Compound, Symmetry, System, Functional, Remark, Result
TiTcCoSn, F-43m, -, PBEsol, -, formation energy -0.3 eV atom⁻¹
LuH2Br, -, "point defect V_Br^{0} in a sheet, supercell size: 32 atoms, reference: pure elements", r2SCAN, -, E_f 3.8 eV
Hf3S5Te, P31m, "point defect V_S^{0} (site 1 of 2), supercell size: 27 atoms, reference: pure elements", r2SCAN+D3(BJ), -, E_f 4.5 eV
Zr6RuSe2, P-62m, -, r2SCAN, -, mean density of states in a window of roughly ±0.4 eV centred on E_F 0.728 states/eV per atom; modulus of rigidity (Hill average) 60.74 GPa; E_VRH 157.0 GPa; c11 198.1 GPa; c12 82.59 GPa; c13 96.48 GPa
Hf3Rh2PdAl3, P31m, -, r2SCAN, -, mean density of states in a window of roughly ±0.4 eV centred on E_F 0.440 states/eV per atom
Pt2Se3S, P-3m1, -, LDA, -, mean density of states in a window of roughly ±0.4 eV centred on E_F 0.208 states/eV per atom
Ru2CuAl3, Cmmm, "(010) surface, 6.2 Å film", LDA, -, mean density of states in a window of roughly ±0.2 eV centred on E_F 0.447 states/eV per atom
RbHoS2, R-3m, "(11-20) surface, 6.0 Å slab", r2SCAN, not the ground state, maximum atom-resolved spin moment 3.954 μB
Ba2IrO6, P6_3mc, "point defect V_Ir^{0}, supercell size: 54 atoms, reference: pure elements", r2SCAN, doubtful, E_f 10.6 eV
CaNi4Sb2, I4/mcm, "(101) surface, 13.5 Å slab", LDA, -, mean density of states in a window of roughly ±0.2 eV centred on E_F 0.749 states/eV per atom
Ba2HgO2Br2, C2/m, "(010) surface, 10.6 Å film", PBEsol, -, E_surf 0.5 J/m^2
Sr2MgIn7, P-4m2, "point defect C_i^{0}, supercell size: 30 atoms, reference: pure elements", vdW-DF, doubtful: it includes the strain energy of another functional's geometry, E_f 3.2 eV